compound & space group & method & atomic volume [Å3/atom] \\
\hline
Tl2Po5 & #12 & r²SCAN+rVV10 & 37 \\
Tl2CuMnS4 & Fddd & r2SCAN & 24 \\
beta-aluminum telluride & - & r²SCAN+rVV10 & 33 \\
Li7Nb12O24 & #2 & r2SCAN & 11 \\
Ta2W & C2/m & r2SCAN & 17 \\
BaAg3Sb2 & #164 & r²SCAN+rVV10 & 26 \\
RbTlCoI4 & #11 & r²SCAN+U+rVV10 & 40 \\
YNi2Al9 & #141 & r2SCAN & 16 \\
La2CuN & Cmcm & r2SCAN & 21 \\
Zr4MnBi & #62 & r2SCAN & 22 \\
Sc4CoRu & #97 & r2SCAN & 19 \\
Li2Ca7TlN2 & Cmmm & r2SCAN & 26 \\
Pd6AuZn2 & #69 & r2SCAN & 15 \\
K3Sm2HoTe6 & #12 & r²SCAN+rVV10 & 36 \\
VWMn4 & F-43m & r2SCAN & 13 \\
YMoN3 & Pmc21 & r2SCAN & 13 \\
NdBC & #19 & r2SCAN & 15 \\
PdNpBr6 & #12 & r²SCAN+rVV10 & 31 \\
Sr3Pb3Cu3O8Cl & Pm & r²SCAN+rVV10 & 16 \\
CaAgCl4 & #109 & r²SCAN+rVV10 & 26 \\
AgCu2Cl6 & P-1 & r²SCAN+U+rVV10 & 22 \\
NaGaPH & #156 & r2SCAN & 17 \\
TiTaRh & #63 & r2SCAN & 16 \\
Nb6InGa & #148 & r2SCAN & 18 \\
EuHgSn & #186 & r2SCAN & 28 \\
BaAg3Si & #129 & r2SCAN & 23 \\
C14H8N6O4Pb & P21212 & r²SCAN+rVV10 & 10 \\
Cu2Au2Si & #42 & r2SCAN & 15 \\
MgAl(HPO4)(PO4)·2H2O & #4 & r2SCAN & 10 \\
ScZrSi & #189 & r2SCAN & 20 \\
Rb6AuI3Cl2 & #12 & r²SCAN+rVV10 & 42 \\
Ta2S3 & P21/m & r2SCAN & 18 \\